{"formula": "Sr2CaPuO6", "sg": "#14", "xc": "DFT (r2SCAN)", "Pu local moment [Bohr magnetons]": 2.04}
{"formula": "GaCr3VTe8", "sg": "#160", "xc": "r²SCAN+rVV10", "Ga local moment [Bohr magnetons]": 0.04, "Cr local moment [Bohr magnetons]": 3.07, "V local moment [Bohr magnetons]": 1.98}
{"formula": "Hf4Ti2Al3N3", "sg": "#15", "xc": "DFT (r2SCAN)", "Vzz at the Ti nucleus [×10²¹ V/m²]": 1.03, "EFG asymmetry parameter η at the Ti site": 0.26, "magnitude of the Ti quadrupole coupling constant [MHz]": 6.16, "highest nuclear quadrupole resonance frequency of titanium [MHz]": 1.31}
{"formula": "Tl4Sm3ErS8", "sg": "#166", "xc": "r²SCAN+rVV10", "enthalpy of formation [eV atom⁻¹]": -1.71}
{"formula": "In2(TeO3)3", "sg": "#62", "xc": "DFT (r2SCAN)", "∂Eg/∂p [meV/GPa]": 59.6, "calculated derivative of the band gap with respect to ln V [eV]": -3.67, "bulk modulus −V(∂P/∂V) [GPa]": 61.7}
{"formula": "Co2(PO4)(OH)", "sg": "Pnnm", "xc": "r²SCAN+U", "K/μ": 2.34, "longitudinal wave velocity [km/s]": 6.28, "transverse speed of sound [km/s]": 3.28, "mean sound velocity vm [km/s]": 3.67, "Debye temperature [K]": 487, "glass limit of κ_lat [W m⁻¹ K⁻¹]": 1.4}
{"formula": "LaCo2Zn", "sg": "Pmma", "xc": "DFT (r2SCAN)", "La-5d N(EF) per eV per La atom": 0.59, "La-4f N(EF) per eV per La atom": 0.075, "Co-3d N(EF) per eV per Co atom": 0.34, "Zn-3d N(EF) per eV per Zn atom": 0.008}
{"formula": "Ca3AgAl3Sn2", "sg": "#189", "xc": "DFT (r2SCAN)", "electronic density of states at the Fermi level N(EF) [per eV per atom]": 0.22}
{"formula": "Ti5NbCo4", "sg": "P4/mmm", "xc": "DFT (r2SCAN)", "bulk modulus B [GPa]": 155}
{"formula": "La2YAg", "sg": "#44", "xc": "DFT (r2SCAN)", "average atomic basin volume of lanthanum from Bader analysis [Å³]": 31.8, "average atomic basin volume of yttrium from Bader analysis [Å³]": 26.5, "average atomic basin volume of silver from Bader analysis [Å³]": 34.6}
{"formula": "ZnGa2Bi2", "sg": "#127", "xc": "DFT (r2SCAN)", "magnitude of the Ga quadrupole coupling constant [MHz]": 16.2, "highest nuclear quadrupole resonance frequency of gallium [MHz]": 8.49, "Vzz at the Bi nucleus [×10²¹ V/m²]": -12.3, "EFG asymmetry parameter η at the Bi site": 0.03, "magnitude of the Bi quadrupole coupling constant [MHz]": 125, "highest nuclear quadrupole resonance frequency of bismuth [MHz]": 20.9}
{"formula": "Zr2CuAl", "sg": "#123", "xc": "DFT (r2SCAN)", "G [GPa]": 50.0, "elastic modulus [GPa]": 131, "Poisson's ratio": 0.31, "mass density [g/cm3]": 6.28, "bulk modulus −V(∂P/∂V) [GPa]": 115, "universal anisotropy index A^U": 0.70}
{"formula": "Y11Cu4Al9", "sg": "#65", "xc": "DFT (r2SCAN)", "Vzz at the Cu nucleus [×10²¹ V/m²]": 3.63, "EFG asymmetry parameter η at the Cu site": 0.38, "magnitude of the Cu quadrupole coupling constant [MHz]": 19.3, "highest nuclear quadrupole resonance frequency of copper [MHz]": 9.90}
{"formula": "Ba6AuIn", "sg": "#148", "xc": "DFT (r2SCAN)", "interstitial electron count per f.u.": 0.08}
{"formula": "Sr2IrCuAl4", "sg": "#38", "xc": "DFT (r2SCAN)", "ε2^inter(0.5 eV)": 71, "ε2^inter(0.75 eV)": 53, "ε2^inter(1 eV)": 26, "ε2^inter(1.25 eV)": 22, "ε2^inter(1.5 eV)": 18, "ε2^inter(2 eV)": 9.9}
{"formula": "Y4ZrCu5", "sg": "P4/mmm", "xc": "DFT (r2SCAN)", "nearest-neighbour Zr–Cu distance [angstrom]": 2.80, "nearest-neighbour Y–Cu distance [angstrom]": 2.98}